DFT results

Within r²SCAN, Zr6SiBr8Cl4 [P-1] is found to have an E_f of -1.58 eV per atom.
Cd3O4Zn [#31] was studied in r²SCAN, where its E_f equals -1.32 eV per atom.
Cu4O15Se4 [#6] was studied in r2SCAN+U+rVV10, where its E_f equals -0.76 eV per atom.
Within GGA-PBEsol, CoSc5Se5 [#12] is found to have an E_f of -1.37 eV per atom.
Within r2SCAN+rVV10, MgGe2Te2 [P-3m1] is found to have an E_f of -0.37 eV per atom.
MgTe5Zn4 [#156] was studied in r2SCAN+rVV10, where its E_f equals -0.62 eV per atom.
I2LuO2Pr [#99] was studied in r²SCAN, where its E_f equals -2.89 eV per atom.
Within r²SCAN, Al4Co [#65] is found to have an E_f of -0.23 eV per atom. In the lab, Al4Co (γ) shows a formation enthalpy of -161 kJ/mol.
Bi2MgO4 [P42/mbc] was studied in r2SCAN+rVV10, where its E_f equals -1.80 eV per atom.
Within HSE, AgO12P2TlV2 [#2] is found to have an E_f of -1.92 eV per atom.
Within HSE, iron(III) antimonate (FeSbO4) [#113] is found to have an E_f of -1.55 eV per atom.
Within r²SCAN, Mg3N3Sc [#148] is found to have an E_f of -1.09 eV per atom.
N3Sc2Ti [#12] was studied in r²SCAN, where its E_f equals -2.10 eV per atom.
La2NSb [#129] was studied in r²SCAN, where its E_f equals -1.59 eV per atom.
Within HSE06+D3, As3Cs3GaLiMg [#39] is found to have an E_f of -0.73 eV per atom.
YZr2 [#191] was studied in r²SCAN, where its E_f equals 0.09 eV per atom.
S8SiSn3 [#12] was studied in r2SCAN+rVV10, where its E_f equals -0.55 eV per atom.
Tc3W2 [#136] was studied in r²SCAN, where its E_f equals 0.05 eV per atom.
LiMoS4V [#51] was studied in HSE, where its E_f equals -1.16 eV per atom.
Within r²SCAN, Ti3TaRu3Cu2 [I4mm] is found to have an E_f of -0.49 eV per atom.
CaCoSi2 [R-3m] was studied in r²SCAN, where its E_f equals -0.49 eV per atom.
Within r2SCAN+rVV10, Mg2SeTe [#115] is found to have an E_f of -1.22 eV per atom.
Within r²SCAN, AsBC39Si39 [#1] is found to have an E_f of -0.26 eV per atom.
Hf2N4YZr [#194] was studied in r²SCAN, where its E_f equals -1.96 eV per atom.